At the rSCAN level, cubic perovskite strontium cobaltite (space group Pm-3m, no. 221) ((001) biaxial strain, ε = -2%) shows a D(E) averaged from about 0.2 eV below to about 0.2 eV above EF of 0.587 states/eV per atom, a degree of spin polarisation around EF of -70.62 %, a maximum local spin moment of 2.103 Bohr magnetons, an energy relative to the unstrained structure of 4.089 meV atom⁻¹ and a mean biaxial stress (tension positive) of -4.024 GPa. Experimentally, SrCoO3 (cubic perovskite, Pm-3m) has an ordered moment of 2.5 μB (single crystal, for Co, high-pressure synthesis).
At the r2SCAN meta-GGA level, Hg4S3Se (space group C2/m) shows a D(E) averaged from about 0.2 eV below to about 0.2 eV above EF of 0.395 states/eV per atom.
According to DFT (PBEsol), BaSrHgAs2 (space group P3m1) (remark: doubtful) has a D(E) averaged from about 0.2 eV below to about 0.2 eV above EF of 0.106 states/eV per atom.
According to DFT (PBEsol), Ti2Ta2Si3Ge (space group Pmm2, no. 25) ((001) biaxial strain, ε = +3.6%) has a D(E) averaged from about 0.2 eV below to about 0.2 eV above EF of 0.538 states/eV per atom, an energy relative to the unstrained structure of 35.08 meV atom⁻¹ and a mean biaxial stress (tension positive) of 9.678 GPa.
At the DFT-LDA level, InGa2Bi3 (space group P3m1) (+1.5% biaxial strain in the (10-10) plane) shows a D(E) averaged from about 0.2 eV below to about 0.2 eV above EF of 0.151 states/eV per atom.
According to DFT (PBE), VN (space group P63mc) (remark: doubtful) has a D(E) averaged from about 0.2 eV below to about 0.2 eV above EF of 0.520 states/eV per atom and a Fermi-surface average of vF of 2.246 10⁵ m/s.
According to r2SCAN meta-GGA, In2NAs (space group P3m1, no. 156) has a D(E) averaged from about 0.2 eV below to about 0.2 eV above EF of 0.171 states/eV per atom and a Fermi-surface average of vF of 3.911 10⁵ m/s.
At the DFT (PBEsol) level, Si4CGe3 (space group Amm2) (+1.6% uniaxial strain along [010]) (remark: doubtful) shows a D(E) averaged from about 0.2 eV below to about 0.2 eV above EF of 0.138 states/eV per atom.
At the DFT (PBE) level, a sheet of TiSnS2Se2 shows a D(E) averaged from about 0.2 eV below to about 0.2 eV above EF of 0.208 states/eV per atom.
According to DFT (PBE), GaPNSb (space group P3m1, no. 156) has a D(E) averaged from about 0.2 eV below to about 0.2 eV above EF of 0.267 states/eV per atom and a Fermi-surface average of vF of 11.52 10⁵ m/s.
At the DFT (PBE) level, Hf3Nb3C4 (space group P3m1, no. 156) (external pressure of 2.5 GPa) shows a D(E) averaged from about 0.2 eV below to about 0.2 eV above EF of 0.487 states/eV per atom.
According to LAK, Hf3Se4Te2 (space group P-3m1, no. 164) has a D(E) averaged from about 0.2 eV below to about 0.2 eV above EF of 0.168 states/eV per atom.
At the r2SCAN meta-GGA level, BiP (space group F-43m) shows a D(E) averaged from about 0.2 eV below to about 0.2 eV above EF of 0.400 states/eV per atom and a relative energy vs. the R3m polymorph of 336.1 meV atom⁻¹.
At the DFT (PBE) level, NbSbBr (space group P-6m2, no. 187) shows a D(E) averaged from about 0.2 eV below to about 0.2 eV above EF of 0.677 states/eV per atom.
According to DFT (PBEsol), Re3As2S3 (space group P-62m) (on the lattice of Re3P2S3) has a D(E) averaged from about 0.2 eV below to about 0.2 eV above EF of 0.638 states/eV per atom.
According to WC, NiCuAl2 (space group P2/m, no. 10) has a D(E) averaged from about 0.2 eV below to about 0.2 eV above EF of 0.360 states/eV per atom and a Fermi-surface average of vF of 6.714 10⁵ m/s.
According to DFT (PBE), Ru7Co (space group Im-3m, no. 229) (keeping the Fe7Co lattice) has a D(E) averaged from about 0.2 eV below to about 0.2 eV above EF of 1.490 states/eV per atom, a degree of spin polarisation around EF of -4.73 % and a maximum local spin moment of 1.094 Bohr magnetons.
According to DFT-LDA, NiAs-type chromium antimonide has a D(E) averaged from about 0.2 eV below to about 0.2 eV above EF of 0.691 states/eV per atom, a degree of spin polarisation around EF of 22.66 % and a maximum local spin moment of 2.287 Bohr magnetons. In experiments on it, the ordered moment is 2.7 μB (B8_1 (NiAs type), for Cr, given as 2S, below Neel point, neutron diffraction).
According to DFT (PBE), CsCl-type MgAu (under biaxial strain of +3% in the (111) plane, other dimensions fixed) has a D(E) averaged from about 0.2 eV below to about 0.2 eV above EF of 0.298 states/eV per atom, a Fermi-surface average of vF of 13.17 10⁵ m/s, an energy relative to the unstrained structure of 17.87 meV atom⁻¹ and a mean biaxial stress (tension positive) of 4.970 GPa.
At the WC level, Zn3TlPAs2 (space group P-6m2) (+0.5% biaxial strain in the (0001) plane) shows a D(E) averaged from about 0.2 eV below to about 0.2 eV above EF of 0.503 states/eV per atom.
At the DFT (PBE) level, Ni4AgAuSn2 (space group P4/mmm, no. 123) shows a D(E) averaged from about 0.2 eV below to about 0.2 eV above EF of 0.555 states/eV per atom.
At the DFT (PBE) level, CuZrH6 (space group R-3m, no. 166) shows a D(E) averaged from about 0.2 eV below to about 0.2 eV above EF of 0.160 states/eV per atom.
According to WC, Li3Hf2Ir3B (space group R3m, no. 160) has a D(E) averaged from about 0.2 eV below to about 0.2 eV above EF of 0.635 states/eV per atom.
At the DFT (PBE) level, MoNbRe2 (space group C2/m) shows a D(E) averaged from about 0.2 eV below to about 0.2 eV above EF of 0.750 states/eV per atom and a Fermi-surface average of vF of 6.155 10⁵ m/s.